Computed values

The (112) surface of Pd3S (Cmcm) was studied in r2SCAN, where its work function equals 5.2 eV.
Within Boltzmann equation in PET-MAD, on a structure that the potential relaxed and DFT didn't, MgGeSb2 (I-42d) (temperature: 300) is found to have a mean lattice thermal conductivity at 300 K by the Boltzmann equation in a learned potential of 7.08 W/(m K), a lattice thermal conductivity in its best direction at 300 K by the Boltzmann equation in a learned potential of 7.19 W/(m K), a lattice thermal conductivity in its worst direction at 300 K by the Boltzmann equation in a learned potential of 7.03 W/(m K), a ratio of the best direction's lattice thermal conductivity to the worst's at 300 K by the Boltzmann equation in a learned potential of 1.02, a mean lattice thermal conductivity with one isotope of each element at 300 K by the Boltzmann equation in a learned potential of 7.17 W/(m K) and a mean width of the phonons, as a share of their frequency, at 300 K by the Boltzmann equation in a learned potential of 0.96 %.
Within r2SCAN with independent particles and HSE06's gap, O4Pb2Ti (P42/mbc) is found to have a Abbe number of 11.8, a spread of the onset of absorption between polarisations of 0.02 eV, an electronic permittivity by independent particles of 5.59, a limiting solar efficiency of a film 500 nm thick of 3.8 % and an absorption coefficient at 589 nm of 0.00 per μm.
Within r2SCAN, L10 HgPt is found to have a resistivity at 300 K of a square wire 8 nm wide in r2SCAN of 15.6 μΩ cm.
ClH2O2Tm (Pnma) was studied in r2SCAN+D4 (remark: 4f moments left out), where its net moment equals 0.0 μB/atom.
Ba5O4 (I4/mmm) was studied in r2SCAN, where its least plasma energy over polarisations equals 1.71 eV, its ratio of the second-greatest to the greatest of the three principal plasma energies equals 1, its share of sunlight that a flat surface absorbs equals 72 %, its plasmonic quality −ε1/ε2 at 1550 nm equals 1.75, its reflectance at 1550 nm equals 61 % and its contrast of the reflectance between polarisations at 1550 nm equals 35 points.
A (11-21)-oriented surface of C40 vanadium disilicide was studied in PBEsol, where its work function equals 4.5 eV. Experiment gives VSi2 (P6222) a work function of 3.2 eV (298 K).
Ba(IO3)2 (P21/c) was studied in r2SCAN+rVV10, where its bulk modulus equals 24 GPa.
Ge3MgP2 (I-4m2) was studied in r2SCAN, where its volume equals 22 Å³/atom.
BFeTa (P-62m) was studied in r2SCAN, where its density equals 12.49 g/cm³, its energy above competing phases equals 32 meV/atom, its cohesive energy equals 6.84 eV/atom and its states at Fermi level equals 0.39 per eV per atom.
Within r2SCAN+rVV10, Si2TeZn (R3m) is found to have a density of 4.36 g/cm³, an energy above competing phases of 195 meV/atom and a cohesive energy of 3.53 eV/atom.
Within rev-vdW-DF2, Bi2Sn2Te3 (R-3m) is found to have an energy of formation of -0.2 eV/atom.
Within Ziman's formula (on r2SCAN's electron-phonon coupling, with PBEsol's spin-orbit correction), CsCl-type TaW (spin-orbit: if heavy) is found to have a rise of the phonon-limited resistivity with temperature at 300 K in r2SCAN, with any correction for spin-orbit coupling of 0.362 % per K.
Within r2SCAN, Co8Fe4Mn3Zn (Pm-3m) is found to have an energy of formation of -0.2 eV/atom.
Within r2SCAN, Ba3N3Sc (C2/m) is found to have a density of 5.50 g/cm³, an energy above competing phases of 114 meV/atom and a cohesive energy of 4.45 eV/atom.
Within r2SCANh, Cs2GaLuO4 (P1) is found to have a calculated band gap of 3.7 eV.
Within G₀W₀@r2SCAN, BC2Si (F-43m) is found to have a least direct gap by G0W0 from r2SCAN of 3.62 eV and an excess of the least direct gap over the band gap by G0W0 from r2SCAN of 0.17 eV.
Within r2SCAN, CaCu9Zn4 (I4/mcm) is found to have a shear modulus of 32 GPa and a Young's modulus of 87 GPa.
Within r2SCAN, In2KNaO5Zn (P3m1) is found to have a volume of 13 Å³/atom.
Ba7PbBe4Ti7O26 (Cm) was studied in r2SCAN, where its density equals 5.86 g/cm³, its energy above competing phases equals 45 meV/atom and its cohesive energy equals 6.28 eV/atom.
Ga2MgSe2Te2 (R-3m) was studied in r2SCAN+rVV10, where its density equals 4.97 g/cm³, its energy above competing phases equals -15 meV/atom and its cohesive energy equals 3.40 eV/atom.
Within r2SCAN, a (010)-oriented surface of Ag2As4HgSe12Tl2Zn3 (P1) is found to have a surface energy of 0.3 J/m2.
Within r2SCAN, Os2RuTi3 (P-3m1) is found to have an energy of formation of -0.8 eV/atom.
A (001)-oriented surface of Li2MgNb2O8Ta2 (P2/m) was studied in r2SCAN, where its surface energy equals 1.1 J/m2.
C2Cu2F6O2Si (P-3) was studied in r2SCAN+U+rVV10, where its bulk modulus equals 8 GPa.
Within r2SCAN, FeCo6Ga5 (Cmmm) is found to have a width of the hyperbolic range of photon energy of 0.00 eV, a chroma C* of 3, a lightness L* of 79, a redness a* of -1, a yellowness b* of 3 and a least plasma energy over polarisations of 1.28 eV.
Within self-consistent phonons (a learned potential corrected by r2SCAN+rVV10, on DFT's structure as the potential relaxed it when warm), Bi2La3Te3 (P4/nmm) (temperature: 300) is found to have a lowest static frequency in the superlattice at 300 K by SCPH in a potential corrected to r2SCAN of 9 cm⁻¹, a static frequency of the softest mode that doubles the cell at 300 K by SCPH in a potential corrected to r2SCAN of 9 cm⁻¹, a static frequency of the lowest optical mode at Γ at 300 K by SCPH in a potential corrected to r2SCAN of 19 cm⁻¹, an anharmonicity σ, with zero-point motion, at 300 K by SCPH in a potential corrected to r2SCAN of 0.20, a volume at 300 K by SCPH in a potential corrected to r2SCAN of 33.55 Å³ per atom and a vibrational free energy at 300 K by SCPH in a potential corrected to r2SCAN of -67.5 meV per atom.
As4S3Te3 (P1) was studied in r2SCAN+rVV10, where its density equals 4.68 g/cm³, its energy above competing phases equals 28 meV/atom and its cohesive energy equals 2.97 eV/atom.
Within PBEsol, Ba2Hg (I4/mmm) is found to have a shear modulus of 10 GPa and a Young's modulus of 26 GPa.
Within r2SCAN+rVV10, Sc2Se4Sn (Cmcm) is found to have a net moment of 0.0 μB/atom.
Within r2SCAN+rVV10, BeGa2GeN4 (I-42m) is found to have an energy of formation of -0.7 eV/atom.
Within r2SCAN, a (110)-oriented surface of GaGd3O6 (Cmc21) is found to have an ionization energy of 5.4 eV.